At the HSE06 level, W replacing Hf neighboring Y replacing Hf in monoclinic HfO2 [P21/c] (charge -1, spin 1, about C1 symmetry, nucleus: O with 2 Hf at 2.04 to 2.10 Å and 1 W at 2.07 Å, 2.07 Å from the atom with the most spin) shows a site-projected net spin of p character (PAW sphere) of 0.022 electrons.
At the HSE06 level, a N interstitial defect in zincite (ZnO) (charge 0, spin 1/2, about Cs symmetry, nucleus: O with 1 N at 1.36 Å and 2 Zn at 1.97 Å, 1.36 Å from the atom with the most spin) shows a site-projected net spin of p character (PAW sphere) of 0.145 electrons.
According to HSE06, Ir on Al's site in alpha-Al2O3 [R-3c] (charge -3, spin 1/2, about C1 symmetry, nucleus: O with 4 Al at 1.79 to 2.08 Å, 2.84 Å from the atom with the most spin) (remark: this charge is never the stable one) has a site-projected net spin of p character (PAW sphere) of 0.007 electrons.
According to HSE06, S on O's site in HfZrO4 [Pc] (polar orthorhombic phase, Hf and Zr in alternate (001) planes, charge +1, spin 1/2, on the O site with 2 Hf and 1 Zr at a mean 2.11 Å, about C1 symmetry, nucleus: O with 2 Hf at 2.15 to 2.25 Å and 2 Zr at 2.18 to 2.23 Å, 2.88 Å from the atom with the most spin) (remark: this charge is never the stable one) has a site-projected net spin of p character (PAW sphere) of 0.016 electrons.
According to HSE06, Fe replacing B in BN [F-43m] (charge -1, spin 2, about D2d symmetry, nucleus: N with 3 B at 1.50 to 1.51 Å and 1 Fe at 1.84 Å, 1.84 Å from the atom with the most spin, mean of 4 alike) has a site-projected net spin of p character (PAW sphere) of 0.042 electrons.
At the HSE06 level, Mg on Ga's site next to interstitial F in wurtzite GaN [P63mc] (charge -1, spin 1/2, about Cs symmetry, nucleus: N with 4 Ga at 1.94 to 1.96 Å, 2.77 Å from the atom with the most spin) shows a site-projected net spin of p character (PAW sphere) of 0.053 electrons.
At the HSE06 level, Li replacing Ga neighboring the O vacancy in beta-Ga2O3 (charge +2, spin 1, on the Ga site with 4 O at a mean 1.84 Å and the O site with 3 Ga at a mean 1.91 Å, about Cs symmetry, nucleus: O with 1 Li at 1.84 Å and 2 Ga at 1.89 to 2.02 Å, with the most spin, mean of 2 alike) shows a site-projected net spin of p character (PAW sphere) of 0.652 electrons.
At the HSE06 level, Hf on Ge's site next to N on O's site in alpha-quartz GeO2 [P3121] (charge +1, spin 1, about C1 symmetry, nucleus: O with 1 Ge at 1.74 Å and 1 Hf at 1.92 Å, 2.76 Å from the atom with the most spin) shows a site-projected net spin of p character (PAW sphere) of 0.033 electrons.
According to HSE06, Ir replacing Zr in monoclinic ZrO2 (charge +2, spin 3/2, about C1 symmetry, nucleus: O with 1 Ir at 1.98 Å and 3 Zr at 2.23 to 2.42 Å, 1.98 Å from the atom with the most spin) has a site-projected net spin of p character (PAW sphere) of 0.101 electrons.